Computed values

Compound	Symmetry	System	Functional	Remark	Result
Ni(CO)4 surface species on a Ni2Al3(10-11) slab with aluminum termination	-	-	detailed balance with unit sticking on optB88-vdW//rev-vdW-DF2	the same calculation in rev-vdW-DF2 missed its lab check on binding energies	log10 k_des(200 °C) in s⁻¹ -5.7; log10 k_des(300 °C) in s⁻¹ -1.4; log10 k_des(400 °C) in s⁻¹ 1.7
uncovered (110) face of tantalum	-	Si atom (in C3H9Si; bonded to 3 C, and to 3 Ta of the surface) of the adsorbed product of the step SiHMe3 → SiMe3* + H*, coverage 0.81 per nm²	RPBE ΔSCF on r2SCAN+rVV10 geometries	not checked against measurements; the product may have lower forms	core-level Si 2p3/2 binding-energy shift (relative to Si bonded to H and 3 C in gaseous SiHMe3, after adding the adsorbate-free surface's work function) -1.42 eV
CHCC* dissociation into CHC* and C* on the Al-terminated NiAl(100) surface	-	-	r2SCAN+rVV10//rev-vdW-DF2	not checked against measurements	ΔrE for separately adsorbed species -0.17 eV
anatase TiO2	I41/amd, no. 141	chromium dopant on a titanium site, net spin 2 μB at charge +2 and 1 μB at charge +1	HSE06 hybrid DFT	the same atoms are lower as another defect; the spin is unsure; the host also self-traps holes; such energies were too low in their lab check	vertical photoionisation energy for hole release from charge state +2 2.08 eV
amorphous oxide of Ga and Zn in the atomic ratio 5:1	-	O atom (bonded to 3 Ga and 1 Zn; 2.55 Å from the defect) at an O vacancy with one H 2.9 Å away (charge -1; as H on metal; the missing O was bonded to 3 Ga; the metals nearest to the vacant site are Ga at 1.5 Å, Ga at 1.6 Å, Ga at 2.1 Å, Ga at 3.1 Å and Ga at 3.5 Å)	LAK on r2SCAN geometries	such values missed their lab check; a learned potential made the glass; metals trap two of the electrons	¹⁷O quadrupolar coupling constant C_Q 2.11 MHz
NHNH adsorbed on Ir(100)	-	-	rev-vdW-DF2	-	ΔZPE of adsorption 0.11 eV; Bader charge on the adsorbate (net) -0.49 e; adsorption-induced work function shift Δφ for a surface area of 1.19 nm² per adsorbate -0.77 eV; highest harmonic wavenumber of the adsorbate 3354 cm-1
amorphous In-Ga oxide (In:Ga = 1:1)	-	O atom (bonded to 1 In and 2 Ga; 3.15 Å from the defect) at an O vacancy (charge +2; the missing O was bonded to 2 In and 1 Ga; nearest metals In at 2.1 Å, In at 2.7 Å, Ga at 3.0 Å, Ga at 3.0 Å and Ga at 3.2 Å)	r2SCAN meta-GGA	not checked against measurements; a learned potential made the glass; includes a lasting rearrangement of the glass; without the cell's charged background, about 0.2 eV higher per unit of positive charge; with the core hole its sign may differ	initial-state ΔBE(O 1s) vs. the O mean in the defect-free film -0.33 eV; initial-state O 1s core-level shift (CLS) from the same atom's binding energy in the pristine structure 0.16 eV
gas-phase ligand exchange Cu(P(CH3)3)(acac) + SiH3N(CH3)2 → Cu(N(CH3)2)(P(CH3)3) + SiH3OC(CH3)(CHC(CH3)(O))	-	acac: acetylacetonate	ωB97M-V//ωB97X-D3(BJ)	-	κ_Eck at 100 °C for the highest-lying TS 1; κ_Eck at 200 °C for the highest-lying TS 1; κ_Eck at 300 °C for the highest-lying TS 1; κ_Eck at 400 °C for the highest-lying TS 1
cristobalite-like GeSe2	I-42d, no. 122	cadmium dopant on a germanium site	HSE06 hybrid DFT	the host's gap may be too narrow	trap level Et − Ev (2-/0) 1.13 eV; trap depth Ec − Et (2-/0) 1.31 eV
a bilayer of GaSe-type GaInS2 (S-In-Ga-S from the bottom) on PtSe2 in AbC BccB stacking	-	sites lettered from the bottom, anions in capitals, strained to a common lattice	optB86b-vdW	not checked against measurements; sensitive to the choice of valence shells	energy relative to AbC AbbA stacking 5.17 meV per unit cell; interlayer distance between facing atomic planes 3.043 Å
wurtzite GaN	P63mc, no. 186	zinc dopant on a gallium site paired with a zinc dopant on a gallium site, in its lowest form at each charge	HSE06 hybrid DFT	not checked against measurements	ΔEf (q = 0) at a hydrostatic volume change ΔV/V0 = -1.5% 61 meV; ΔEf (q = 0) at a hydrostatic volume change ΔV/V0 = +1.5% -64 meV; formation enthalpy change of the defect in charge state 0 with -2% equibiaxial strain in the (001) plane -47 meV; E_form(ε = -1%) − E_form(ε = 0), uniaxial σ ∥ [100], q = 0, lowest-energy orientation -10 meV; E_form(ε = +1%) − E_form(ε = 0), uniaxial σ ∥ [100], q = 0, lowest-energy orientation -8 meV
extra Ag atom in porous organosilicate glass (SiCOH) with two methyl groups to three Si	-	charge -1, Fermi level at mid-gap, mean over cells' lowest sites	PBEsol on r2SCAN geometries	not checked against measurements; the glass is a bond-switching model	dissolution energy relative to bulk Ag 3.99 eV; solution energy (atomic Ag reference) 0.90 eV
a-InGaZnO (In:Ga:Zn = 3:1:2)	-	O atom (bonded to 1 In and 3 Zn; 3.57 Å from the defect) at interstitial H (charge +1; as a hydroxyl; nearest metals In at 2.4 Å, In at 2.4 Å, Ga at 2.4 Å, Zn at 2.6 Å and Zn at 3.2 Å)	r2SCAN meta-GGA	such values missed their lab check; a learned potential made the glass	¹⁷O quadrupolar coupling constant C_Q -2.72 MHz; η (EFG) 0.66
PtSi (platinum silicide)	Pnma, no. 62	rearranged defect originating from C_Pt	r2SCAN meta-GGA	not checked against measurements; a lower pair with a displaced host atom isn't counted; the crystal distorts easily, so it may depend on the cell; a host atom left its site as it relaxed	relative formation energy of C (most stable site = 0) under extreme Pt-rich conditions, at which a native defect forms at no energy cost 0.00 eV; relative formation energy of C (most stable site = 0) under extreme Si-rich conditions, at which a native defect forms at no energy cost 0.00 eV; E_f − E_f,min for C sites at mid-range chemical potentials 0.00 eV
Si dangling bond (backed by two O and one Si) with added NH2 near the interface of SiO2 on Si0.75Ge0.25(110) strained to Si	-	1.4 Å into the amorphous SiO2 from interface 1	HISS	one site in one model; shallow levels aren't counted; a lower structure may be missing	stable charge state for EF from EV to EC in Si0.75Ge0.25 0.00 e
a-SiO2 capped with 2.1 trimethylsiloxy and 2.1 OH groups per nm²	-	O atom (in C5H10O2; bonded to C, and to Si of the surface) of reacted tBuCOOH (turned into C6H13O2 (with CH3 from the slab, on Si)), coverage 0.69 per nm²	PBEsol ΔSCF on r2SCAN+rVV10 geometries	its lab check passed, but had no case like this; one small patch, and a learned potential made the glass; the surface is metastable, as it has a lower form; other products may be lower	O 1s core ionization energy (relative to the vacuum level of the surface with no adsorbate, calibrated using one experimental peak) 536.40 eV; O 1s chemical shift referenced to the substrate's own O 1s line -1.15 eV
bare α-Al2O3(0001)	-	C atom (bonded to 3 H and F) of intact adsorbed CH3F, coverage 0.73 per nm²	r2SCAN on r2SCAN+rVV10 geometries	less sure, as electrons probably drifted into a level that the hole pulls down	Bader charge of C with the core hole (hole charge included) -0.60 e; gain in QTAIM electron population of the adsorbate due to the core hole (exaggerates the charge transfer) 0.30
Sb4 adsorbed on clean wurtzite ZnO(10-10)	-	unreacted with the surface	HSE06+D3(BJ)//r2SCAN+rVV10	the same calculation in r2SCAN+rVV10 missed its lab check; the flat form isn't level	total energy difference, heaped or upright configuration minus flat-lying configuration 0.46 eV
a-InGaZnO (In:Ga:Zn = 3:1:1)	-	O atom (neighbours Zn at 1.94 Å (which has 3 O), Zn at 2.10 Å (4 O), In at 2.11 Å (5 O), In at 2.12 Å (5 O); 3.13 Å from the defect) at an O vacancy holding one H (charge +1; as H on metal; the missing O was bonded to 3 In and 1 Zn; nearest metals In at 2.1 Å, In at 2.2 Å, Zn at 2.6 Å, In at 2.7 Å and Zn at 2.9 Å)	HSE06 on r2SCAN geometries	such values missed their lab check; a learned potential made the glass	¹⁷O quadrupolar coupling constant C_Q -2.32 MHz; η (EFG) 0.69
the reaction TiCpCl3* → TiCl3* + (Cp)* on Al-terminated Al3Ti(110) precovered with 7.1 CH3 per nm²	-	1.4 nm² cell	harmonic transition-state theory on r2SCAN+rVV10//rev-vdW-DF2	the same calculation in rev-vdW-DF2 missed its lab check on clean surfaces' barriers; the layer has a lower arrangement that the search missed; the program warned about an electronic state; the layer rearranges into a lower form than its reference; the search may have missed a lower arrangement of the layer; the layer is metastable; only an estimate, as no saddle converged; may be too fast, as any rise to the separated fragments isn't counted	log₁₀ of the reaction probability per gas-surface collision at 300 °C, without blocking by the layer -30.4
amorphous oxide of In and Zn in the atomic ratio 1:5	-	In atom (bonded to 5 O; to 6 O without the defect; 2.29 Å from the defect) at an O vacancy (charge 0; the missing O was bonded to 2 In and 2 Zn; nearest metals Zn at 1.7 Å, In at 1.9 Å, In at 2.3 Å, Zn at 2.3 Å and Zn at 2.9 Å)	HSE06 on r2SCAN geometries	such values missed their lab check, which had only other elements; a learned potential made the glass; it may ionize in a larger cell	nuclear quadrupole interaction constant C_Q(¹¹⁵In) 155 MHz
amorphous In-Ga oxide (In:Ga = 1:5)	-	O atom (bonded to 1 In and 2 Ga; 2.14 Å from the defect) at interstitial H (charge -1; as a hydroxyl; nearest metals Ga at 2.2 Å, Ga at 2.3 Å, Ga at 2.3 Å, Ga at 2.6 Å and Ga at 2.7 Å)	r2SCAN meta-GGA	such values missed their lab check; a learned potential made the glass; metals trap two of the electrons, and in HSE06 such forms are almost never as stable as charge +1; includes a lasting rearrangement of the glass	¹⁷O quadrupolar coupling constant C_Q 6.26 MHz; η (EFG) 0.12
ordered Hf0.5Zr0.5O2	Pc, no. 7	aluminum dopant on a zirconium site paired with a hydrogen interstitial, net spin 1 μB at charge -1 and 0 μB at charge -2, in a metastable form at charge -1	DD-r2SCAN	one charge is never the lowest (negative U)	mass-weighted displacement ΔQ between charge states -1 and -2 4.98 amu^½ Å; maximum atomic displacement between charge states -1 and -2 0.54 Å
the second transition state in the aqueous cleavage of the Si-N bond of Si(OSiH3)2(NH2)-NHSiH3 (a cluster model of silicon oxynitride) by HF2⁻ with NH4⁺	-	3 further explicit waters, etchant at 1 mol/L, its parts already together, associative path; at this point: Si-F forms	B3LYP-D4/C-PCM	-	Si(central)–N(leaving) bond length 1.742 Å; imaginary frequency magnitude 75 cm-1; internuclear distance of the nascent Si–F bond 2.482 Å; bond angle between the attacking and departing groups 174 degrees
Si vacancy near the interface of HfO2/SiO2 on (110)-oriented Si	-	4.4 Å into the Si from interface 4, the lower (110) face of Si against SiO2, at a site bonded to 4 Si	HSE06 hybrid DFT	one site in one model; a nearby site is lower; a lower state of another sort isn't counted; a broken-symmetry spin state; this method missed its lab check	thermodynamic transition level ε(0/-1) relative to the Si valence band maximum 0.71 eV; EC − Et (0/-1, Si) 0.42 eV; (0/-1) charge transition level above the VBM of amorphous HfO2 3.28 eV; trap depth below the conduction band of amorphous HfO2, 0/-1 transition 2.27 eV; (0/-1) charge transition level above the VBM of amorphous SiO2 4.29 eV; trap depth below the conduction band of amorphous SiO2, 0/-1 transition 3.18 eV
amorphous phase of CaMgSi2O6	-	one He atom, at one cell's bottleneck, in a ring of 2 Ca, 1 Mg, 1 Si and 4 O atoms, centred 1.98 Å from the nearest atom of the undisturbed glass, closest contact He to Ca 2.15 Å, at the transition state	r2SCAN+rVV10	a learned potential made the glass	guest harm. vib. freq. (highest, glass fixed) 610 cm-1; 2nd highest harmonic frequency of the guest (host atoms fixed) 460 cm-1
monoclinic HfO2	-	lanthanum dopant on a hafnium site paired with an oxygen vacancy defect, charge -1, on the O site with 3 Hf at 2.04 to 2.14 Å	r2SCAN meta-GGA	the vacancy's electrons may be shared out unevenly	q_Bader(O) for one atom 4.9 Å from the defect center -1.29 e
Si transport along the Σ11 (113)/[1-10] symmetric tilt grain boundary in face-centred cubic Cu	-	-	r2SCAN meta-GGA	this method missed its lab check	Si_Cu–V_Cu pair migration barrier along [1-10] 0.43 eV; Si_Cu–V_Cu pair migration barrier along [33-2] 0.83 eV; Si interstitial(cy) migration barrier along [1-10] 0.96 eV; Si interstitial(cy) migration barrier along [33-2] 1.24 eV
the reaction MoOCl4* → MoCl4* + O* on Mo(110) precovered with 5.3 CO per nm²	-	1.12 nm² cell	RPBE//rev-vdW-DF2	the saddle has no imaginary mode on a rigid slab; the layer rearranges into a higher form than its reference, and a lower one may exist; further bonds break past the saddle; the top lies below the separated reactants or products	ΔETS relative to the clean surface (gas-phase reference for both) 0.75 eV
gas-phase protolysis NbH3Cp2 + CH3OH → NbH2(CH3O)Cp2 + H2	-	-	PBE0-D3(BJ)//ωB97X-D3(BJ)	the same calculation in ωB97M-V missed its lab check on transition metals' reaction enthalpies	enthalpy of reaction at 298 K 4.1 kJ/mol
CH2CHCHCH* + O* -> CH2CHCCH* + OH* on Rh (100)	-	-	r2SCAN+rVV10//rev-vdW-DF2	not checked against measurements	ΔrE for separately adsorbed species -0.42 eV
Li and Zr co-doped wurtzite GaN (8.33% and 16.7% of cation sites, respectively)	-	stress-free, one quasi-random Ga36Zr8Li4N48 cell	DFT (PBEsol)	not checked against measurements	vL along c at constant D 6.71 km s⁻¹